Calculated properties

gaseous Pt(MeCp)Me3, name: trimethyl(methylcyclopentadienyl)platinum | ωB97M-V//ωB97X-D3(BJ) | C 2p character of the added electron's orbital after structural rearrangement of the anion: 50 % | Pt 5d character of the added electron's orbital after structural rearrangement of the anion: 39 % | C 2s character of the added electron's orbital after structural rearrangement of the anion: 5 % | r.m.s. radius of the captured electron's orbital in the anion after structural rearrangement: 1.9 Å